Computed values

reaction Rh(CH3C(O)CHC(CH2)O)(acac)2* → Rh(acac)2* + CH3C(O)CHC(CH2)O* on Rh(111) precovered with 23.5 B per nm², 1.57 nm² cell, acac: acetylacetonate; optB88-vdW//rev-vdW-DF2 (remark: the same calculation in rev-vdW-DF2 missed its lab check on clean surfaces' barriers; the surface itself rearranges; the layer rearranges into a lower form than its reference; the layer has a lower arrangement that the search missed; counts from the reactant's rearranged layer; the search may have missed a lower arrangement of the layer); activation energy (E$_a$) relative to the adsorbed reactant state: 0.48 eV
vapor-phase ligand metathesis of AlH(C$_2$H$_5$)$_2$ with SiH$_4$ giving AlH$_2$(C$_2$H$_5$) and SiH$_3$CH$_2$CH$_3$; ωB97X-D3(BJ); reacting Al-C bond length in reactant 1: 1.96 Å; Mayer bond order of the reacting Al-C bond in the first reactant: 1.03; Hirshfeld atomic charge on aluminum in reactant 1: 0.54 e; length of the reacting Si–H bond in the second reactant: 1.48 Å; Mayer bond order of the second reactant's reacting silicon–hydrogen bond: 0.96; q$_{Hirshfeld}$(Si) in reactant 2: 0.29 e
NiSi (Pnma), C-C pair (C off-centre on a vacant Ni site), MnP type structure, 96-site supercell, 3.61 Å apart, on lattice sites 2.69 Å apart, sharing no host neighbours, each C beside 4 Si and 1 Ni; PBEsol on rescaled r²SCAN geometries (remark: not checked against measurements; may include binding to the vacancy beside C; the interaction reaches far, so further shells and periodic images may matter); binding energy (positive for attraction): 0.042 eV
the reaction AlH3(N(CH3)3)* → AlH3* + N(CH3)3* on Al/Cu-terminated η2-CuAl(001) (axes b < c < a); RPBE//rev-vdW-DF2 (remark: this method puts whole depositions too far uphill); reaction energy for separately adsorbed reactants and products: 0.21 eV
gaseous neopentane, C atom (bonded to 4 C), isolated, in vacuum; CCSD(T) with a fixed core hole on r²SCAN+rVV10 geometries; shift in C 1s core ionisation energy relative to carbon attached to 4 H in CH$_4$ gas: -0.27 eV
hydroxylated α-Al2O3(0001), with 15.3 bridging OH per nm², reaction O-H* + Al(acac)3 → O-Al(acac)2* + Hacac (first ligand exchange), 1.37 nm² cell; RPBE//r²SCAN+rVV10 (remark: r2SCAN+rVV10 missed its lab check on barriers; a higher saddle may lie on the way; crowded by its periodic images; other bonds change too); intrinsic activation energy (adsorbed state to transition state): 1.29 eV; ΔE‡ relative to separated reactants: 2.87 eV; E(TS) − E(adsorbed products): 0.13 eV
trimethylindium on a clean rhenium (0001) surface, coverage 0.95 per nm², reacted: split into InCH3 (on Re) and 2 × CH3 (on Re), 2 In-C bonds opened; r²SCAN+rVV10; shortest bond from adsorbate In to surface Re: 2.81 Å; shortest bond from adsorbate C to surface Re: 2.31 Å
Ti (P6$_3$/mmc), substitutional Co solute on the Ti site at the (0001) deformation fault (I2); PBEsol on r²SCAN geometries (remark: not checked against measurements; a lower structure may be missing; this method finds another magnetic state); segregation energy at the site closest to the fault plane (negative = bound): 0.006 eV
GaInO$_4$Zn (R3m), point defect Mn$_{\mathrm{Zn}}$, ordered host, defect charge +3, spin moment 2 μ$_B$ per defect, carrier scattering of phonons omitted, defect density 1E20/cm³, direction-averaged; PBEsol (partly with r²SCAN force constants) + T-matrix and Boltzmann transport (remark: the same calculation in r2SCAN missed its lab check on dopants that give free carriers; the defect's scattering is probably a little low; leaves out scattering by the defect's spin or reorientation; the real, disordered material conducts heat much less well); lattice thermal conductivity κ$_L$ at room temperature including only the force-constant perturbation of the defect: 15.9 W/m-K
the aqueous cleavage of the Hf-O bond of Hf(OH)3-OHf(OH)3 (a cluster model of HfO2) by H3PO4, 2 further explicit waters, etchant at 1 mol/L, an alternative to the lowest path found, a path on which the metal first binds the new group; r²SCAN-D4/SMD//B3LYP-D4 (remark: this method missed its lab check; the metal has fewer neighbors than in many solids, so may react far more easily than its film; the metal may hold too few waters; ωB97M-V's barriers on metals are below measured ones; forms with a further bridge, which can be much lower, were left out); effective activation Gibbs energy at 25 °C (maximum rise above the lowest preceding minimum, reactants included): 46.5 kJ/mol
the reaction SiH2I2* → SiH2I* + I* on Ru/Si-terminated CsCl-type RuSi(110) precovered with 14.4 Si per nm², 0.97 nm² cell; harmonic transition-state theory on rev-vdW-DF2 (remark: this method missed its lab check on clean surfaces' barriers); log10(k$_f$/s⁻¹) at 200 °C: 5.9; log10(k$_f$/s⁻¹) at 300 °C: 7.1; log10(k$_f$/s⁻¹) at 400 °C: 7.9; log10 of the reactive sticking probability at 300 °C: -5.3
N on Si's site near the interface of nitrided SiO2 on Si(001), d$_{int}$ = 4.2 Å (in Si, from interface #1); DFT (r2SCAN) (remark: one site in one model; one charge is only metastable; the same calculation in HSE06 missed its lab check); trap energy E$_T$ − E$_V$ for the +1/0 transition, referenced to the Si valence band: -0.18 eV